Simulation summary

PBEsol run on trigonal SnGe(10-10) in No. 164, 3.7 Å film, hydrogen-capped finished: distance between the film's outermost nuclei other than H = 1.267 Å, shortest distance between two atoms other than H = 2.503 Å
PBEsol run on diamond cubic Si in Fd-3m, (110) surface, 3.8 Å film, hydrogen-capped finished: distance between the film's outermost nuclei other than H = 1.894 Å, shortest distance between two atoms other than H = 2.343 Å
PBE run on orthorhombic SnSi2Ge3(100) in No. 31, 8.2 Å film, hydrogen-capped finished: distance between the film's outermost nuclei other than H = 6.298 Å, shortest distance between two atoms other than H = 2.353 Å
PBEsol run on Ge(001), 5.7 Å film, hydrogen-capped finished: distance between the film's outermost nuclei other than H = 4.169 Å, shortest distance between two atoms other than H = 2.439 Å
LDA run on wurtzite SiC(10-10), 8.0 Å film, hydrogen-capped finished: distance between the film's outermost nuclei other than H = 6.131 Å, shortest distance between two atoms other than H = 1.859 Å
r²SCAN run on monoclinic SnSi3(110) in No. 12, 11.6 Å film, hydrogen-capped finished: distance between the film's outermost nuclei other than H = 11.04 Å, shortest distance between two atoms other than H = 2.347 Å
PBEsol run on trigonal SnGe2(10-11) in No. 164, 6.9 Å film, hydrogen-capped finished: distance between the film's outermost nuclei other than H = 4.391 Å, shortest distance between two atoms other than H = 2.450 Å
PBE run on rhombohedral SiSn(11-20) in No. 166, 4.2 Å film, hydrogen-capped finished: distance between the film's outermost nuclei other than H = 2.305 Å, shortest distance between two atoms other than H = 2.369 Å